* monoclinic HfO2 in P2_1/c, no. 14, vacancy–N complex (V_O–N_O), on the O site with 4 Hf neighbours at a mean 2.20 Å and the O site with 3 Hf neighbours at a mean 2.08 Å, net spin 0 μB at charge +1 and 1 μB at charge 0: HISS offset ΔQ of the potential energy curve minima for charge states +1 and 0 3.47 amu^½ Å, largest atomic displacement between the +1 and 0 charge states 0.17 Å
* 3C-SiC in F-43m, W on Si's site, net spin 0 μB at charge +2 and 1 μB at charge +1: DD-r2SCAN offset ΔQ of the potential energy curve minima for charge states +2 and +1 0.59 amu^½ Å, largest atomic displacement between the +2 and +1 charge states 0.05 Å
* α-Al2O3 in R-3c, Si on Al's site next to interstitial H, net spin 1 μB at charge -1 and 0 μB at charge -2, in a metastable form at charge -2: HSE06 offset ΔQ of the potential energy curve minima for charge states -1 and -2 1.64 amu^½ Å, largest atomic displacement between the -1 and -2 charge states 0.15 Å
* zinc-blende GaAs in F-43m, Zn on Ga's site next to a vacancy of Ga, net spin 0 μB at charge -2 and 1 μB at charge -3: DD-r2SCAN (remark: the same atoms are lower as another defect; the spin is unsure; the pair isn't bound at some charges) offset ΔQ of the potential energy curve minima for charge states -2 and -3 9.68 amu^½ Å, largest atomic displacement between the -2 and -3 charge states 0.87 Å
* Si, Te–Ge complex (Te_Si–Ge_Si), net spin 1 μB at charge +1 and 0 μB at charge 0: DD-r2SCAN (remark: depends on the cell's size) offset ΔQ of the potential energy curve minima for charge states +1 and 0 0.41 amu^½ Å, largest atomic displacement between the +1 and 0 charge states 0.04 Å
* aluminum nitride (AlN), Re-on-Al substitution, net spin 0 μB at charge 0 and 1 μB at charge -1, in a metastable form at charge -1: r²SCAN offset ΔQ of the potential energy curve minima for charge states 0 and -1 1.48 amu^½ Å, largest atomic displacement between the 0 and -1 charge states 0.13 Å
* rutile GeO2 in P42/mnm, Mo on Ge's site, net spin 0 μB at charge +2 and 1 μB at charge +1: DD-r2SCAN offset ΔQ of the potential energy curve minima for charge states +2 and +1 2.31 amu^½ Å, largest atomic displacement between the +2 and +1 charge states 0.12 Å
* HfZrO4 in Pc, vacancy of O next to a vacancy of Zr, on the O site with 1 Hf + 2 Zr neighbours at a mean 2.11 Å, net spin 1 μB at charge -1 and 0 μB at charge -2: DD-r2SCAN (remark: one charge is never the lowest (negative U)) offset ΔQ of the potential energy curve minima for charge states -1 and -2 3.45 amu^½ Å, largest atomic displacement between the -1 and -2 charge states 0.27 Å
* zincblende ZnS, interstitial H, net spin 0 μB at charge +1 and 1 μB at charge 0: HISS (remark: one charge is never the lowest (negative U)) offset ΔQ of the potential energy curve minima for charge states +1 and 0 7.61 amu^½ Å, largest atomic displacement between the +1 and 0 charge states 2.28 Å
* sinoite (Si2N2O), Ni-on-Si substitution, net spin 4 μB at charge 0 and 3 μB at charge -1: r²SCAN (remark: the spin is unsure) offset ΔQ of the potential energy curve minima for charge states 0 and -1 0.86 amu^½ Å, largest atomic displacement between the 0 and -1 charge states 0.08 Å
* diamond-cubic Ge in Fd-3m, In on Ge's site next to a vacancy of Ge, net spin 1 μB at charge 0 and 0 μB at charge -1: HSE06 (remark: it has rearranged away from the named sites; a lower electronic state was found; the spin is unsure; depends on the cell's size) offset ΔQ of the potential energy curve minima for charge states 0 and -1 0.82 amu^½ Å, largest atomic displacement between the 0 and -1 charge states 0.03 Å
* cuprite (Cu2O), Mg-on-Cu substitution, net spin 1 μB at charge 0 and 0 μB at charge -1, in a metastable form at charge -1: HISS (remark: it has rearranged away from the named sites) offset ΔQ of the potential energy curve minima for charge states 0 and -1 11.98 amu^½ Å, largest atomic displacement between the 0 and -1 charge states 0.75 Å
* gallium nitride (GaN), Sn–S complex (Sn_Ga–S_N), net spin 0 μB at charge +2 and 1 μB at charge +1, in a metastable form at charge +2: HSE06 (remark: the pair isn't bound at some charges) offset ΔQ of the potential energy curve minima for charge states +2 and +1 3.25 amu^½ Å, largest atomic displacement between the +2 and +1 charge states 0.25 Å
* regular O atom (as a self-trapping site) near the interface of amorphous HfO2 on amorphous SiO2, 4.6 Å into the amorphous HfO2 from interface 2, at a site bonded to 2 Hf: HSE06 (remark: one site in one model; the glass itself may hold the carrier; the defect moves or rebonds away from this site; not converged with the cell's size; this method missed its lab check; includes rebonding) total mass-weighted displacement, +3/0 21.6 amu^½ Å
* cubic Y2O3, Si-on-Y substitution, on the Y site with 6 O neighbours at a mean 2.28 Å, net spin 0 μB at charge -1 and 1 μB at charge -2, in a metastable form at charge -2: HISS (remark: it has rearranged away from the named sites) offset ΔQ of the potential energy curve minima for charge states -1 and -2 2.85 amu^½ Å, largest atomic displacement between the -1 and -2 charge states 0.14 Å
* zinc oxide (ZnO), vacancy–Ga complex (V_Zn–Ga_Zn), net spin 1 μB at charge 0 and 0 μB at charge -1: r²SCAN offset ΔQ of the potential energy curve minima for charge states 0 and -1 0.80 amu^½ Å, largest atomic displacement between the 0 and -1 charge states 0.03 Å
* O interstitial near the amorphous Al2O3/amorphous InGa3Zn2O8 interface, 4.4 Å into the amorphous InGa3Zn2O8 from interface 1, bonded to 1 In + 2 O at charge +2, bonded to 1 Ga + 1 In + 1 Zn at charge -2: HSE06 (remark: one site in one model; its depth differs with its charge; this method missed its lab check; includes rebonding) total mass-weighted displacement, +2/+1 13.4 amu^½ Å
* baddeleyite (ZrO2), Pd-on-Zr substitution, net spin 1 μB at charge -1 and 0 μB at charge -2, in a metastable form at charge -1: DD-r2SCAN offset ΔQ of the potential energy curve minima for charge states -1 and -2 4.66 amu^½ Å, largest atomic displacement between the -1 and -2 charge states 0.38 Å
* zinc-blende SiGe in F-43m, P on Si's site next to a vacancy of Si, an ordered alloy, net spin 2 μB at charge -1 and 1 μB at charge -2: HISS (remark: the same atoms are lower as another defect; the spin is unsure) offset ΔQ of the potential energy curve minima for charge states -1 and -2 3.53 amu^½ Å, largest atomic displacement between the -1 and -2 charge states 0.23 Å
* magnesium oxide (MgO), N-on-O substitution, net spin 1 μB at charge 0 and 0 μB at charge -1: HSE06 offset ΔQ of the potential energy curve minima for charge states 0 and -1 1.35 amu^½ Å, largest atomic displacement between the 0 and -1 charge states 0.09 Å
* hexagonal La2O3 in P-3m1, Si on La's site, net spin 1 μB at charge 0 and 0 μB at charge -1, in a metastable form at charge -1: HISS (remark: one charge is never the lowest (negative U); depends on the cell's size) offset ΔQ of the potential energy curve minima for charge states 0 and -1 2.40 amu^½ Å, largest atomic displacement between the 0 and -1 charge states 0.08 Å
* cubic Sc2O3 in Ia-3, N on O's site, net spin 1 μB at charge 0 and 0 μB at charge -1: DD-r2SCAN offset ΔQ of the potential energy curve minima for charge states 0 and -1 1.67 amu^½ Å, largest atomic displacement between the 0 and -1 charge states 0.12 Å
* beta-Si3N4, vacancy–C complex (V_N–C_Si), on the N site with 3 Si neighbours at a mean 1.74 Å, net spin 1 μB at charge 0 and 0 μB at charge -1, in a metastable form at charge 0: DD-r2SCAN offset ΔQ of the potential energy curve minima for charge states 0 and -1 1.24 amu^½ Å, largest atomic displacement between the 0 and -1 charge states 0.25 Å
* anatase TiO2 in I4_1/amd, no. 141, Bi-on-Ti substitution, net spin 1 μB at charge 0 and 0 μB at charge -1: DD-r2SCAN (remark: one charge is never the lowest (negative U)) offset ΔQ of the potential energy curve minima for charge states 0 and -1 1.51 amu^½ Å, largest atomic displacement between the 0 and -1 charge states 0.12 Å
* tetragonal TiSrO3 in I4/mcm, no. 140, Mo-on-Ti substitution, net spin 1 μB at charge +1 and 2 μB at charge 0: DD-r2SCAN (remark: depends on the cell's size; may include a distortion of the host itself) offset ΔQ of the potential energy curve minima for charge states +1 and 0 1.84 amu^½ Å, largest atomic displacement between the +1 and 0 charge states 0.12 Å
* monoclinic indium gallium zinc oxide (InGaZnO4) in P2/m, no. 10, vacancy–Al complex (V_Zn–Al_Ga), with its cations ordered, net spin 1 μB at charge +1 and 0 μB at charge 0: r²SCAN (remark: one charge is never the lowest (negative U); the spin is unsure) offset ΔQ of the potential energy curve minima for charge states +1 and 0 3.47 amu^½ Å, largest atomic displacement between the +1 and 0 charge states 0.32 Å
* an O vacancy near the interface of amorphous Al2O3 on monolayer WSe2, 5.5 Å into the amorphous Al2O3 from interface 2, at a site bonded to 3 Al: HSE06+D3(BJ) (remark: one site in one model; includes a wider rearrangement of the stack; an unsure charge correction; a lower structure may be missing; this method missed its lab check; includes rebonding) total mass-weighted displacement, +2/0 18.2 amu^½ Å
* indium phosphide (InP), In self-interstitial, net spin 1 μB at charge +2 and 0 μB at charge +1: r²SCAN offset ΔQ of the potential energy curve minima for charge states +2 and +1 1.62 amu^½ Å, largest atomic displacement between the +2 and +1 charge states 0.07 Å
* H interstitial near the amorphous La2O3/amorphous SiO2 interface, 4.2 Å into the amorphous SiO2 from interface 1, bonded to 1 O at charge +1, bonded to 1 Si at charge -1: HSE06 (remark: one site in one model; a metastable level; not converged with the cell's size; its depth differs with its charge; this method missed its lab check; includes rebonding) total mass-weighted displacement, +1/0 13.8 amu^½ Å
* cubic BN in F-43m, no. 216, Ti-on-B substitution, net spin 0 μB at charge +1 and 1 μB at charge 0: HSE06 offset ΔQ of the potential energy curve minima for charge states +1 and 0 0.50 amu^½ Å, largest atomic displacement between the +1 and 0 charge states 0.05 Å
* O interstitial near the amorphous HfO2/amorphous Al2O3 interface, 3.1 Å into the amorphous HfO2 from interface 1, bonded to 2 Hf + 1 O at charge +2, bonded to 3 Hf at charge -2: HSE06 (remark: one site in one model; a metastable level; includes a wider rearrangement of the stack; the defect moves or rebonds away from this site; not converged with the cell's size; this method missed its lab check; includes rebonding) total mass-weighted displacement, 0/-1 7.1 amu^½ Å
* gallium phosphide (GaP), Re-on-Ga substitution, net spin 1 μB at charge +1 and 0 μB at charge 0: HISS offset ΔQ of the potential energy curve minima for charge states +1 and 0 1.03 amu^½ Å, largest atomic displacement between the +1 and 0 charge states 0.04 Å